Calculated properties

With r2SCAN on HSE06 geometries, we obtain for C_{Si} in low quartz (SiO2) (charge +1, spin 1/2, about C1 symmetry, nucleus: Si with 4 O at 1.61 to 1.62 Å, 4.18 Å from the atom with the most spin) a site spin magnetisation (Voronoi-cell integration) of 0.000 electrons.
Calculations on a surface Ir atom (bonded to 9 Ir, and to N of the adsorbate; 1.2 Å below the adsorbate-free surface's top heavy atom) beside intact adsorbed NH2 on Ir(111) with a quarter monolayer of O adsorbed at fcc hollows in a (2×2) pattern (coverage 0.98 per nm²) with RPBE ΔSCF on r2SCAN+rVV10 geometries yield an Ir 4f7/2 core-electron binding energy (CEBE) from E_F on a scale anchored to one measured line of 60.54 eV and an iridium 4f7/2 core-electron binding energy shift (ΔCEBE) from the same level in the substrate of -0.27 eV.
With r²SCAN, we obtain for Al at the coincidence interface of Ru(0001) with Ta-terminated WC-type TaN(0001) (one solute atom per 1.01 nm², matched at 16:13 surface cells, rotated by 13.9°, TaN strained by 2.2% and 2.2%) (remark: not checked against measurements; an idealized interface, with no sites tried inside the TaN) an E_seg,min (from a bulk Ru substitutional site, negative if bound) of -0.32 eV.
With PBEsol (partly with r2SCAN force constants) + T-matrix and Boltzmann transport, we obtain for Fe on B's site in cubic BAs in F-43m (neutral, 1 unpaired electron, 1e20 defects/cm³) (remark: the same calculation in r2SCAN missed its lab check; leaves out scattering by the defect's spin or reorientation; rough, as its spin state depends on the k-points) a ⟨τ_ph-def⁻¹⟩ at 1.5 THz (IFC perturbation only) of 110 ns⁻¹, a ⟨τ_ph-def⁻¹⟩ at 2 THz (IFC perturbation only) of 550 ns⁻¹, a ⟨τ_ph-def⁻¹⟩ at 3 THz (IFC perturbation only) of 67 ns⁻¹, a ⟨τ_ph-def⁻¹⟩ at 4 THz (IFC perturbation only) of 98 ns⁻¹, a ⟨τ_ph-def⁻¹⟩ at 6 THz (IFC perturbation only) of 67 ns⁻¹ and a ⟨τ_ph-def⁻¹⟩ at 8 THz (IFC perturbation only) of 50 ns⁻¹.